DFT results

* one adsorbed iron atom at a step with a triangular microfacet (B type) on the (111) surface of palladium: transition-state theory on RPBE with PBEsol's prefactor (remark: the same calculation in r2SCAN+rVV10 missed its lab check on barriers; the adatom is metastable, as it's lower once it enters or rearranges the surface; the slab's magnetism may be an artefact) k_terrace per path for hopping (T = 25 °C) 3e+10 s⁻¹, k_terrace per path for hopping (T = 100 °C) 7.6e+10 s⁻¹
* single Ag adatom at an A step (with a square microfacet) of Hf(0001): transition-state theory on r²SCAN+rVV10 with PBEsol's prefactor (remark: this method missed its lab check on barriers; the slab's magnetism may be an artefact; only a scale, as the barrier is under 3 kT) k_terrace per path for hopping (T = 250 °C) 7.7e+10 s⁻¹, k_terrace per path for hopping (T = 400 °C) 1.5e+11 s⁻¹
* single Au adatom at an A step (with a square microfacet) of Ag(111): transition-state theory on r²SCAN+rVV10 (remark: this method missed its lab check on barriers; only a scale, as the barrier is under 3 kT) k_terrace per path for hopping (T = 100 °C) 9.5e+10 s⁻¹, k_terrace per path for hopping (T = 250 °C) 1.9e+11 s⁻¹, k_terrace per path for hopping (T = 400 °C) 2.9e+11 s⁻¹
* one adsorbed tungsten atom at a step with a triangular microfacet (B type) on the (111) surface of copper: transition-state theory on PBEsol with r²SCAN+rVV10's prefactor (remark: the same calculation in r2SCAN+rVV10 missed its lab check on barriers; the adatom is metastable, as it's lower once it enters or rearranges the surface; functionals disagree on its spin; only a scale, as the barrier is under 3 kT) k_terrace per path for hopping (T = 25 °C) 1e+11 s⁻¹, k_terrace per path for hopping (T = 100 °C) 1.6e+11 s⁻¹, k_terrace per path for hopping (T = 250 °C) 2.7e+11 s⁻¹, k_terrace per path for hopping (T = 400 °C) 3.6e+11 s⁻¹
* one adsorbed iridium atom at a step with a triangular microfacet (B type) on the (0001) surface of osmium: transition-state theory on PBEsol with r²SCAN+rVV10's prefactor (remark: the same calculation in r2SCAN+rVV10 missed its lab check on barriers) k_terrace per path for hopping (T = 25 °C) 1.4 s⁻¹, k_terrace per path for hopping (T = 100 °C) 420 s⁻¹, k_terrace per path for hopping (T = 250 °C) 280000 s⁻¹, k_terrace per path for hopping (T = 400 °C) 1e+07 s⁻¹
* one adsorbed copper atom at a step with a triangular microfacet (B type) on the (111) surface of nickel: transition-state theory on RPBE (remark: the same calculation in r2SCAN+rVV10 missed its lab check on barriers; only a scale, as the barrier is under 3 kT) k_terrace per path for hopping (T = 25 °C) 1.3e+11 s⁻¹, k_terrace per path for hopping (T = 100 °C) 2.2e+11 s⁻¹, k_terrace per path for hopping (T = 250 °C) 3.9e+11 s⁻¹, k_terrace per path for hopping (T = 400 °C) 5.5e+11 s⁻¹